First-principles data

[HSE06 on r2SCAN+rVV10 geometries] slab model of the monoclinic ZrO2 (100) surface (P21/c, free-standing, 6 cation layers), double-sided H2O adsorption, 3 per side per 28 Å² cell (remark: not checked against measurements): E_form from bulk monoclinic P21/c and free molecular H2O at 0 K = -71.9 meV per cation
[PBEsol on r2SCAN+rVV10 geometries] a free-standing (001) film of 6 cation layers cut from monoclinic (P21/c) HfO2, with 2 H2O taken up on each face per 26 Å² cell (remark: not checked against measurements): E_form from bulk monoclinic P21/c and free molecular H2O at 0 K = -38.8 meV per cation
[r2SCAN on r2SCAN+rVV10 geometries] a free-standing (110) film of 8 cation layers cut from polar orthorhombic (Pca21) Hf0.5Zr0.5O2, polar axis c, Hf and Zr in alternate planes, with 3 H2O taken up on each face per 37 Å² cell (remark: not checked against measurements): E_form from bulk monoclinic P21/c and free molecular H2O at 0 K = -50.6 meV per cation, bulk energy difference ΔE, parent phase minus monoclinic (P21/c) phase = 55.3 meV per cation